Simulation summary

crystal  space group  case  theory  lattice constant a [Å]  lattice constant b [Å]  lattice constant c [Å]  density [g/cm³]  mean distance to the nearest neighbour [Å]  shortest distance from In to its first shell of neighbours [Å]
AuAg9In2  Cmmm  -0.8% uniaxial strain along [100]  DFT (r2SCAN)  5.782  17.71  4.217  10.75  2.882  2.891